Simulation summary

At the rev-vdW-DF2 level, Hf2 Pt1 S10 Sn2 (P3m1, No. 156) (on the lattice of Hf2Sn2PtSe10) shows a mean NN distance of 2.576 Å and an average nearest-neighbor distance at the 3-coordinate S site of 2.576 Å.
According to DFT (PBEsol), a sheet of Bi2 Se3 has a mean NN distance of 2.773 Å, a geometric thickness (center to center of the outermost atoms) of 6.192 Å, an a-axis lattice constant of 4.104 Å, a unit-cell edge length b of 10.08 Å and an average first-shell bond length around the Bi site of 2.884 Å.
According to DFT (PBEsol), C1 Hf1 N4 Zr4 (Imm2, No. 44) (+2.25% shear strain between [100] and [001]) has a mean NN distance of 2.243 Å, a minimum first-shell distance around Hf of 2.215 Å and a first-shell Hf bond distance (max.) of 2.282 Å.
At the DFT (PBEsol) level, a sheet of InS (+6% biaxial strain in its plane) shows a mean NN distance of 2.577 Å, a geometric thickness (center to center of the outermost atoms) of 4.897 Å, a minimum first-shell distance around S of 2.577 Å and a first-shell S bond distance (max.) of 2.577 Å.
At the DFT (PBE) level, HfWTi2C4 (C2/m) (+5.4% shear strain between [100] and [010]) shows a mean NN distance of 2.143 Å, a minimum first-shell distance around W of 2.155 Å and a first-shell W bond distance (max.) of 2.248 Å.
At the DFT (PBE) level, Bi1 K1 O6 Ti2 (Pmm2, No. 25) (on the lattice of KBiZr2O6) shows a mean NN distance of 2.054 Å and an average nearest-neighbor distance at the 6-coordinate Ti site of 2.129 Å.
According to DFT (PBE), a sheet of MoS2 (+2% uniaxial strain along a shortest lattice vector, other dimensions held) has a mean NN distance of 2.411 Å, a geometric thickness (center to center of the outermost atoms) of 3.105 Å, a minimum first-shell distance around S of 2.411 Å and a first-shell S bond distance (max.) of 2.425 Å.
At the DFT (PBEsol) level, MnMoCN (P-6m2) (+2.25% shear strain between [0001] and [1-100]) shows a mean NN distance of 2.051 Å, a minimum first-shell distance around N of 2.055 Å and a first-shell N bond distance (max.) of 2.142 Å.
According to DFT (PBE), Hf5 N6 Zr1 (P6̄m2, No. 187) (-3.6% biaxial strain in the (11-20) plane, other dimensions held) has a mean NN distance of 2.193 Å, a minimum first-shell distance around Zr of 2.214 Å and a first-shell Zr bond distance (max.) of 2.247 Å.
At the DFT (PBE) level, Ni1 O2 (Fd3̄m, No. 227) (-3% biaxial strain in the (001) plane, other dimensions held) shows a mean NN distance of 1.866 Å, a minimum first-shell distance around O of 1.866 Å and a first-shell O bond distance (max.) of 1.876 Å.
According to DFT (PBE), Ga2Al3As5 (I-4m2) (+1.6% biaxial strain in the (001) plane, other dimensions held) has a mean NN distance of 2.509 Å, a minimum first-shell distance around Ga of 2.519 Å and a first-shell Ga bond distance (max.) of 2.519 Å.
According to DFT (PBE), C1 N1 Nb4 S2 (P3̄m1, No. 164) (+3.6% shear strain between [1-100] and [0001]) has a mean NN distance of 2.283 Å, a minimum first-shell distance around S of 2.578 Å and a first-shell S bond distance (max.) of 2.687 Å.
According to DFT (PBEsol), Cd2 Se1 Te1 (R3̄m, No. 166) (+2.4% uniaxial strain along [0001], other dimensions held) has a mean NN distance of 2.901 Å, a minimum first-shell distance around Cd of 2.864 Å and a first-shell Cd bond distance (max.) of 3.013 Å.
According to r2SCAN meta-GGA, Ge1 O4 Si1 (P2, No. 3) (on the lattice of SnSiO4) has a mean NN distance of 1.657 Å and an average nearest-neighbor distance at the 4-coordinate Ge site of 1.747 Å.
According to DFT (PBEsol), Co1 Fe3 Ni8 (Pmmm, No. 47) (-2.25% biaxial strain in the (100) plane, other dimensions held) has a mean NN distance of 2.408 Å, a minimum first-shell distance around Fe of 2.399 Å and a first-shell Fe bond distance (max.) of 2.442 Å.
At the DFT (PBEsol) level, Ge1 Pb1 (F4̄3m, No. 216) (on the lattice of SnGe) shows a mean NN distance of 2.645 Å and an average nearest-neighbor distance at the 4-coordinate Pb site of 2.645 Å.